{"formula": "La4BiAs2", "sg": "Cmcm, orthorhombic", "xc": "r2SCAN+rVV10", "La-5d N(EF) per eV per La atom": 0.92, "La-4f N(EF) per eV per La atom": 0.074, "Bi-6s N(EF) per eV per Bi atom": 0.007, "Bi-6p N(EF) per eV per Bi atom": 0.066, "As-4s N(EF) per eV per As atom": 0.004, "As-4p N(EF) per eV per As atom": 0.062}